Mo₂Ti₃, (0001)-oriented slab, about 9 Å thick ({111} on the underlying cubic axes), with Nb for the outermost Ti
functional: LDA
D(E) averaged from about 0.2 eV below to about 0.2 eV above EF: 1.292 states/eV per atom

Ba3CaLa2Nb2O12 in Pm
functional: SCAN+rVV10
remark: doubtful: it includes the strain energy of another functional's geometry
alloy formation enthalpy from the C2/m parent compounds Ba₂LaNbO₆ and Ca₂LaNbO₆: 20.55 meV per atom

Hg2Zn2S3Se in Cm
functional: r²SCAN
bulk elastic modulus: 64 GPa

Ca3MnN4 in Pmn21, Na substituting for Ca (site 1 of 2), 1 in 12
functional: HISS
net μ_spin per cell: 3 μ_B
maximum local spin moment: 1.124 μ_B

NiMnF₆(11-20) in R-3, rhombohedral, 4.9 Å film
functional: HSE06
conduction band minimum below the vacuum level: 7.62 eV

FeRh2In in Fm-3m, (110) surface, 6.5 Å film
functional: PBEsol
D(E) averaged from about 0.2 eV below to about 0.2 eV above EF: 0.708 states/eV per atom
spin polarization near the Fermi level: -38.99 %
maximum local spin moment: 3.274 μ_B

Al₂In₄NP₅ in Pm, monoclinic, Si dopant on a P site (site 4 of 5), 1 in 10
functional: vdW-DF-cx
remark: doubtful: the moment doesn't fit the electron count, so bands are partly filled on this k-mesh
net μ_spin per cell: 0.629 μ_B
maximum local spin moment: 0.197 μ_B

SnAlAgSe₄ in Imma, orthorhombic, Br dopant on a Se site (next to 1 Ag, 2 Al and 1 Sn), 1 in 16
functional: BEEF-vdW
calculated E_gap (HOMO-LUMO): 0.000 eV